First-principles data

Calculations on the Y-Fe-Co compound Y$_{2}$FeCo$_{2}$ (Immm) with r2SCAN yield an electric field gradient (EFG) V$_{zz}$ at yttrium nuclei of -5.84 ×10²¹ V/m², an asymmetry parameter η of the Y EFG tensor of 0.97, an electric field gradient (EFG) V$_{zz}$ at iron nuclei of 6.00 ×10²¹ V/m², an asymmetry parameter η of the Fe EFG tensor of 0.57, an electric field gradient (EFG) V$_{zz}$ at cobalt nuclei of 4.66 ×10²¹ V/m² and an asymmetry parameter η of the Co EFG tensor of 0.05.

With r2SCAN, we obtain for the Ca-La-Pt-Cu compound CaLaPtCu (Amm2) an electric field gradient (EFG) V$_{zz}$ at calcium nuclei of -0.61 ×10²¹ V/m², an asymmetry parameter η of the Ca EFG tensor of 0.58, a magnitude of C$_{Q}$(Ca) of 0.600 MHz, a highest nuclear quadrupole resonance frequency of calcium of 0.124 MHz, an electric field gradient (EFG) V$_{zz}$ at lanthanum nuclei of 6.10 ×10²¹ V/m² and an asymmetry parameter η of the La EFG tensor of 0.96.

With r2SCAN, we obtain for the Ir-Zn-In compound IrZnIn (Pmmm) an electric field gradient (EFG) V$_{zz}$ at zinc nuclei of 12.4 ×10²¹ V/m², an asymmetry parameter η of the Zn EFG tensor of 0.55, a magnitude of C$_{Q}$(Zn) of 36.5 MHz, a highest nuclear quadrupole resonance frequency of zinc of 10.4 MHz, an electric field gradient (EFG) V$_{zz}$ at indium nuclei of 34.8 ×10²¹ V/m² and an asymmetry parameter η of the In EFG tensor of 0.50.

Calculations on CaRhSb (calcium rhodium antimonide) (Pnma) with r2SCAN yield an electric field gradient (EFG) V$_{zz}$ at antimony nuclei of 10.7 ×10²¹ V/m², an asymmetry parameter η of the Sb EFG tensor of 0.09, a magnitude of C$_{Q}$(Sb) of 141 MHz and a highest nuclear quadrupole resonance frequency of antimony of 42.1 MHz.

Calculations on FeOTe (Pmma) with r2SCAN+rVV10 yield an electric field gradient (EFG) V$_{zz}$ at iron nuclei of 1.55 ×10²¹ V/m², an asymmetry parameter η of the Fe EFG tensor of 0.91, an electric field gradient (EFG) V$_{zz}$ at oxygen nuclei of -4.79 ×10²¹ V/m², an asymmetry parameter η of the O EFG tensor of 0.01, a magnitude of C$_{Q}$(O) of 2.97 MHz and a highest nuclear quadrupole resonance frequency of oxygen of 0.890 MHz.

Calculations on KCdSb (P4/nmm) with r2SCAN+rVV10 yield an electric field gradient (EFG) V$_{zz}$ at potassium nuclei of 0.40 ×10²¹ V/m², an asymmetry parameter η of the K EFG tensor of 0.00, a magnitude of C$_{Q}$(K) of 0.586 MHz, a highest nuclear quadrupole resonance frequency of potassium of 0.293 MHz, an electric field gradient (EFG) V$_{zz}$ at cadmium nuclei of -2.00 ×10²¹ V/m² and an asymmetry parameter η of the Cd EFG tensor of 0.00.

Calculations on the Cu-Au-Al compound CuAu$_{6}$Al$_{3}$ (P2$_{1}$/m) with r2SCAN yield an electric field gradient (EFG) V$_{zz}$ at copper nuclei of 2.75 ×10²¹ V/m², an asymmetry parameter η of the Cu EFG tensor of 0.64, a magnitude of C$_{Q}$(Cu) of 14.6 MHz and a highest nuclear quadrupole resonance frequency of copper of 7.79 MHz.

Calculations on K$_{4}$RhIr$_{3}$Se$_{8}$ (potassium rhodium iridium selenide) (R$\bar{3}$m) with r2SCAN yield an electric field gradient (EFG) V$_{zz}$ at rhodium nuclei of 2.52 ×10²¹ V/m² and an asymmetry parameter η of the Rh EFG tensor of 0.00.

With r2SCAN, we obtain for Hf2NiPdCu2In2 (P-4m2) an electric field gradient (EFG) V$_{zz}$ at indium nuclei of 0.85 ×10²¹ V/m², an asymmetry parameter η of the In EFG tensor of 0.17, a magnitude of C$_{Q}$(In) of 15.9 MHz and a highest nuclear quadrupole resonance frequency of indium of 2.65 MHz.

Calculations on CaInUCl$_{6}$ (calcium indium uranium chloride) (P$\bar{3}$1c) with r2SCAN+U yield an electric field gradient (EFG) V$_{zz}$ at calcium nuclei of 0.30 ×10²¹ V/m², an asymmetry parameter η of the Ca EFG tensor of 0.00, a magnitude of C$_{Q}$(Ca) of 0.293 MHz, a highest nuclear quadrupole resonance frequency of calcium of 0.063 MHz, an electric field gradient (EFG) V$_{zz}$ at indium nuclei of 0.21 ×10²¹ V/m² and an asymmetry parameter η of the In EFG tensor of 0.00.

With r2SCAN+rVV10, we obtain for C$_{6}$H$_{8}$N$_{2}$O$_{2}$S (P$\bar{1}$) an electric field gradient (EFG) V$_{zz}$ at sulfur nuclei of -21.0 ×10²¹ V/m², an asymmetry parameter η of the S EFG tensor of 0.86, a magnitude of C$_{Q}$(S) of 35.3 MHz and a highest nuclear quadrupole resonance frequency of sulfur of 19.7 MHz.

With r2SCAN, we obtain for Li$_{6}$RuH$_{8}$ (lithium ruthenium hydride) (Fm$\bar{3}$m) an electric field gradient (EFG) V$_{zz}$ at lithium nuclei of 0.24 ×10²¹ V/m², an asymmetry parameter η of the Li EFG tensor of 0.51, a magnitude of C$_{Q}$(Li) of 0.236 MHz, a highest nuclear quadrupole resonance frequency of lithium of 0.123 MHz and an electric field gradient (EFG) V$_{zz}$ at ruthenium nuclei of 0.00 ×10²¹ V/m².

With r2SCAN, we obtain for Sr2Ni2Rh (Immm) an electric field gradient (EFG) V$_{zz}$ at strontium nuclei of -6.53 ×10²¹ V/m², an asymmetry parameter η of the Sr EFG tensor of 0.28, a magnitude of C$_{Q}$(Sr) of 48.2 MHz, a highest nuclear quadrupole resonance frequency of strontium of 7.98 MHz, an electric field gradient (EFG) V$_{zz}$ at nickel nuclei of 2.82 ×10²¹ V/m² and an asymmetry parameter η of the Ni EFG tensor of 0.76.

With r2SCAN+U, we obtain for Na$_{2}$NpPuCl$_{8}$ (sodium neptunium plutonium chloride) (P2/m) an electric field gradient (EFG) V$_{zz}$ at sodium nuclei of 0.50 ×10²¹ V/m², an asymmetry parameter η of the Na EFG tensor of 0.66, a magnitude of C$_{Q}$(Na) of 1.27 MHz and a highest nuclear quadrupole resonance frequency of sodium of 0.677 MHz.

Calculations on ScAlGe$_{2}$ (scandium aluminum germanide) (I4/mmm) with r2SCAN yield an electric field gradient (EFG) V$_{zz}$ at scandium nuclei of 0.19 ×10²¹ V/m², an asymmetry parameter η of the Sc EFG tensor of 0.00, a magnitude of C$_{Q}$(Sc) of 1.03 MHz, a highest nuclear quadrupole resonance frequency of scandium of 0.221 MHz, an electric field gradient (EFG) V$_{zz}$ at aluminum nuclei of -0.14 ×10²¹ V/m² and an asymmetry parameter η of the Al EFG tensor of 0.00.

Calculations on CaAuSi (P-6m2) with r2SCAN yield an electric field gradient (EFG) V$_{zz}$ at calcium nuclei of -0.87 ×10²¹ V/m², an asymmetry parameter η of the Ca EFG tensor of 0.00, a magnitude of C$_{Q}$(Ca) of 0.857 MHz, a highest nuclear quadrupole resonance frequency of calcium of 0.184 MHz, an electric field gradient (EFG) V$_{zz}$ at silicon nuclei of 1.72 ×10²¹ V/m² and an asymmetry parameter η of the Si EFG tensor of 0.00.

Calculations on the Ba-Sr-In compound BaSr$_{2}$In$_{2}$ (P4/mbm) with r2SCAN yield an electric field gradient (EFG) V$_{zz}$ at barium nuclei of 7.10 ×10²¹ V/m², an asymmetry parameter η of the Ba EFG tensor of 0.00, a magnitude of C$_{Q}$(Ba) of 40.5 MHz, a highest nuclear quadrupole resonance frequency of barium of 20.3 MHz, an electric field gradient (EFG) V$_{zz}$ at strontium nuclei of 2.34 ×10²¹ V/m² and an asymmetry parameter η of the Sr EFG tensor of 0.55.

With r2SCAN+rVV10, we obtain for C13H15CuN3O5 (Pc) an electric field gradient (EFG) V$_{zz}$ at copper nuclei of -10.6 ×10²¹ V/m², an asymmetry parameter η of the Cu EFG tensor of 0.21, a magnitude of C$_{Q}$(Cu) of 56.7 MHz and a highest nuclear quadrupole resonance frequency of copper of 28.5 MHz.

With r2SCAN+rVV10, we obtain for C16H9NO6 (Pc) an electric field gradient (EFG) V$_{zz}$ at nitrogen nuclei of -2.62 ×10²¹ V/m², an asymmetry parameter η of the N EFG tensor of 0.09, a magnitude of C$_{Q}$(N) of 1.30 MHz and a highest nuclear quadrupole resonance frequency of nitrogen of 1.00 MHz.

With r2SCAN, we obtain for the La-Pd-Al compound La$_{2}$Pd$_{9}$Al (Cmmm) an electric field gradient (EFG) V$_{zz}$ at lanthanum nuclei of 11.0 ×10²¹ V/m², an asymmetry parameter η of the La EFG tensor of 0.03, a magnitude of C$_{Q}$(La) of 54.8 MHz, a highest nuclear quadrupole resonance frequency of lanthanum of 11.8 MHz, an electric field gradient (EFG) V$_{zz}$ at aluminum nuclei of 3.25 ×10²¹ V/m² and an asymmetry parameter η of the Al EFG tensor of 0.52.

With r2SCAN, we obtain for the Mg-Al compound MgAl$_{3}$ (P6$_{3}$/mmc) an electric field gradient (EFG) V$_{zz}$ at magnesium nuclei of 0.24 ×10²¹ V/m², an asymmetry parameter η of the Mg EFG tensor of 0.00, a magnitude of C$_{Q}$(Mg) of 1.14 MHz, a highest nuclear quadrupole resonance frequency of magnesium of 0.343 MHz, an electric field gradient (EFG) V$_{zz}$ at aluminum nuclei of 0.17 ×10²¹ V/m² and an asymmetry parameter η of the Al EFG tensor of 0.19.

Calculations on the Mn-Fe-Co compound MnFeCo$_{2}$ (P4/mmm) with r2SCAN yield an electric field gradient (EFG) V$_{zz}$ at cobalt nuclei of -0.10 ×10²¹ V/m², an asymmetry parameter η of the Co EFG tensor of 0.00, a magnitude of C$_{Q}$(Co) of 0.988 MHz and a highest nuclear quadrupole resonance frequency of cobalt of 0.212 MHz.

Calculations on Na$_{5}$AlO$_{4}$ (sodium aluminum oxide) (Pmmn) with r2SCAN yield an electric field gradient (EFG) V$_{zz}$ at aluminum nuclei of 0.82 ×10²¹ V/m², an asymmetry parameter η of the Al EFG tensor of 0.43, a magnitude of C$_{Q}$(Al) of 2.92 MHz and a highest nuclear quadrupole resonance frequency of aluminum of 0.846 MHz.

With r2SCAN, we obtain for MoFe2 Laves phase (P63/mmc) an electric field gradient (EFG) V$_{zz}$ at molybdenum nuclei of -0.94 ×10²¹ V/m², an asymmetry parameter η of the Mo EFG tensor of 0.00, a magnitude of C$_{Q}$(Mo) of 0.497 MHz and a highest nuclear quadrupole resonance frequency of molybdenum of 0.149 MHz.

Calculations on RbAuBr$_{3}$ (rubidium gold bromide) (C2/m) with r2SCAN+rVV10 yield an electric field gradient (EFG) V$_{zz}$ at rubidium nuclei of -0.93 ×10²¹ V/m², an asymmetry parameter η of the Rb EFG tensor of 0.98, a magnitude of C$_{Q}$(Rb) of 3.01 MHz and a highest nuclear quadrupole resonance frequency of rubidium of 1.73 MHz.

Calculations on K$_{4}$RhSbCl$_{12}$ (P4/mmm) with r2SCAN+rVV10 yield an electric field gradient (EFG) V$_{zz}$ at potassium nuclei of -0.65 ×10²¹ V/m², an asymmetry parameter η of the K EFG tensor of 0.01, a magnitude of C$_{Q}$(K) of 0.955 MHz, a highest nuclear quadrupole resonance frequency of potassium of 0.477 MHz, an electric field gradient (EFG) V$_{zz}$ at rhodium nuclei of 0.28 ×10²¹ V/m² and an asymmetry parameter η of the Rh EFG tensor of 0.00.

With r2SCAN+rVV10, we obtain for Sr5CaBi4 (C2/m) an electric field gradient (EFG) V$_{zz}$ at calcium nuclei of 4.08 ×10²¹ V/m², an asymmetry parameter η of the Ca EFG tensor of 0.43, a magnitude of C$_{Q}$(Ca) of 4.02 MHz and a highest nuclear quadrupole resonance frequency of calcium of 0.845 MHz.

Calculations on the Ba-Pt-Cu-Au compound Ba$_{6}$PtCuAu$_{2}$ (R3) with r2SCAN yield an electric field gradient (EFG) V$_{zz}$ at copper nuclei of 0.05 ×10²¹ V/m², an asymmetry parameter η of the Cu EFG tensor of 0.00, a magnitude of C$_{Q}$(Cu) of 0.243 MHz and a highest nuclear quadrupole resonance frequency of copper of 0.122 MHz.

Calculations on CsRuH$_{2}$F$_{8}$ (C2/m) with r2SCAN yield an electric field gradient (EFG) V$_{zz}$ at cesium nuclei of 6.39 ×10²¹ V/m², an asymmetry parameter η of the Cs EFG tensor of 0.45, a magnitude of C$_{Q}$(Cs) of 0.530 MHz, a highest nuclear quadrupole resonance frequency of cesium of 0.111 MHz, an electric field gradient (EFG) V$_{zz}$ at ruthenium nuclei of 3.65 ×10²¹ V/m² and an asymmetry parameter η of the Ru EFG tensor of 0.33.

With r2SCAN, we obtain for the Zr-Mn-Sn compound Zr$_{2}$Mn$_{3}$Sn (P6$_{3}$/mmc) an electric field gradient (EFG) V$_{zz}$ at zirconium nuclei of -4.73 ×10²¹ V/m², an asymmetry parameter η of the Zr EFG tensor of 0.18, a magnitude of C$_{Q}$(Zr) of 20.1 MHz, a highest nuclear quadrupole resonance frequency of zirconium of 6.00 MHz, an electric field gradient (EFG) V$_{zz}$ at manganese nuclei of -2.59 ×10²¹ V/m² and an asymmetry parameter η of the Mn EFG tensor of 0.58.

Calculations on Pt$_{12}$Ga$_{3}$Sb (platinum gallium antimonide) (P4/mmm) with r2SCAN yield an electric field gradient (EFG) V$_{zz}$ at antimony nuclei of 5.35 ×10²¹ V/m², an asymmetry parameter η of the Sb EFG tensor of 0.00, a magnitude of C$_{Q}$(Sb) of 70.3 MHz and a highest nuclear quadrupole resonance frequency of antimony of 21.1 MHz.

Calculations on the Ca-Sc-Ag compound CaScAg$_{4}$ (Cmmm) with r2SCAN yield an electric field gradient (EFG) V$_{zz}$ at calcium nuclei of 1.03 ×10²¹ V/m², an asymmetry parameter η of the Ca EFG tensor of 0.00, a magnitude of C$_{Q}$(Ca) of 1.02 MHz, a highest nuclear quadrupole resonance frequency of calcium of 0.219 MHz, an electric field gradient (EFG) V$_{zz}$ at scandium nuclei of -0.14 ×10²¹ V/m² and an asymmetry parameter η of the Sc EFG tensor of 0.79.